DFT results

1. hexagonal Ba₂GeSnZn₂ [P-6m2, no. 187], uniaxial strain ε = -1.5% along [0001]: SevenNet-l3i5 (machine-learned potential) volume 30.3 Å³ per atom
2. CsCu2P [I41/amd]: PBEsol volume 29.4 Å³ per atom